First-principles data

We ran HSE06 on Al on Si's site next to a vacancy of O in Si2N2O in Cmc21 (charge 0, spin 1/2, about C1 symmetry, nucleus: N with 2 Si at 1.69 to 1.70 Å and 1 Al at 1.80 Å, 3.88 Å from the atom with the most spin) (remark: this charge is never the stable one) and found that its smallest-magnitude principal value of the ¹⁴N hyperfine tensor is 7.62 MHz, its ¹⁴N HFC principal value Aii (second largest in magnitude) is 7.69 MHz, its ¹⁴N hyperfine A-tensor eigenvalue with the largest absolute value is 11.9 MHz and its core-polarization correction to the ¹⁴N Fermi-contact hyperfine coupling is -1.16 MHz. We ran HSE06 on a substitutional arsenic impurity at the nitrogen site in wurtzite AlN (charge +2, spin 1, about Cs symmetry, nucleus: N with 4 Al at 1.86 to 1.92 Å, 3.01 Å from the atom with the most spin, mean of 2 alike) and found that its smallest-magnitude principal value of the ¹⁴N hyperfine tensor is 2.74 MHz, its ¹⁴N HFC principal value Aii (second largest in magnitude) is 2.78 MHz, its ¹⁴N hyperfine A-tensor eigenvalue with the largest absolute value is 11.5 MHz and its core-polarization correction to the ¹⁴N Fermi-contact hyperfine coupling is -2.78 MHz. When a substitutional iron impurity at the silicon site in beta-Si3N4 in P6_3/m, no. 176 (charge +1, spin 5/2, about Cs symmetry, nucleus: N with 2 Si at 1.74 Å and 1 Fe at 1.85 Å, 1.85 Å from the atom with the most spin) is calculated with HSE06 (remark: a state with opposed spins is lower; not HSE06's ground state), the smallest-magnitude principal value of the ¹⁴N hyperfine tensor is 4.33 MHz, the ¹⁴N HFC principal value Aii (second largest in magnitude) is -4.53 MHz, the ¹⁴N hyperfine A-tensor eigenvalue with the largest absolute value is 6.96 MHz and the core-polarization correction to the ¹⁴N Fermi-contact hyperfine coupling is 2.14 MHz. When a complex of a vacancy on the boron sublattice and the hydrogen interstitial in h-BN (at the measured lattice, charge -1, spin 1/2, about C2v symmetry, nucleus: N with 3 B at 1.43 to 1.47 Å, 2.45 Å from the atom with the most spin, mean of 2 alike) is calculated with HSE06, the smallest-magnitude principal value of the ¹⁴N hyperfine tensor is 5.79 MHz, the ¹⁴N HFC principal value Aii (second largest in magnitude) is 5.83 MHz, the ¹⁴N hyperfine A-tensor eigenvalue with the largest absolute value is 9.73 MHz and the core-polarization correction to the ¹⁴N Fermi-contact hyperfine coupling is -1.10 MHz. When Zn on Ga's site in wurtzite GaN in P63mc (charge 0, spin 1/2, about Cs symmetry, nucleus: N with 3 Ga at 1.91 to 1.93 Å and 1 Zn at 1.99 Å, 3.32 Å from the atom with the most spin, mean of 2 alike) is calculated with HSE06, the smallest-magnitude principal value of the ¹⁴N hyperfine tensor is -1.08 MHz, the ¹⁴N HFC principal value Aii (second largest in magnitude) is -1.09 MHz, the ¹⁴N hyperfine A-tensor eigenvalue with the largest absolute value is 8.77 MHz and the core-polarization correction to the ¹⁴N Fermi-contact hyperfine coupling is -3.29 MHz. When interstitial N next to interstitial O in 4H-SiC in P63mc (4H polytype, charge +2, spin 1/2, about Cs symmetry, nucleus: N with 2 C at 1.39 to 1.43 Å and 1 Si at 1.68 Å, part of the defect and with the most spin) is calculated with HSE06, the smallest-magnitude principal value of the ¹⁴N hyperfine tensor is -1.91 MHz, the ¹⁴N HFC principal value Aii (second largest in magnitude) is -2.08 MHz, the ¹⁴N hyperfine A-tensor eigenvalue with the largest absolute value is 60.9 MHz and the core-polarization correction to the ¹⁴N Fermi-contact hyperfine coupling is -21.2 MHz. We ran HSE06 on a complex of a substitutional arsenic impurity at the silicon site and a substitutional nitrogen impurity at the oxygen site in α-quartz SiO2 in P3_221, no. 154 (charge +1, spin 1/2, about C1 symmetry, nucleus: N with 1 As at 1.76 Å and 1 Si at 1.76 Å, part of the defect and with the most spin) and found that its smallest-magnitude principal value of the ¹⁴N hyperfine tensor is -14.6 MHz, its ¹⁴N HFC principal value Aii (second largest in magnitude) is -15.4 MHz, its ¹⁴N hyperfine A-tensor eigenvalue with the largest absolute value is 108 MHz and its core-polarization correction to the ¹⁴N Fermi-contact hyperfine coupling is -40.9 MHz.